Computed values

Task: estimate the DD-PBE0 on HSE06 geometries result for Ga on Si's site next to Pt on Si's site in diamond cubic Si in Fd-3m (charge 0, spin 1/2, about Cs symmetry, nucleus: Si with 1 Pt at 2.33 Å and 3 Si at 2.35 to 2.39 Å, 2.33 Å from the atom with the most spin, mean of 2 alike) (remark: the isotropic part lacks core polarization).
Answer: ²⁹Si isotropic hf coupling (A<sub>xx</sub> + A<sub>yy</sub> + A<sub>zz</sub>)/3 -18.1 MHz and A<sub>dip</sub>(²⁹Si) (A∥ = A<sub>iso</sub> + 2A_dip) -5.94 MHz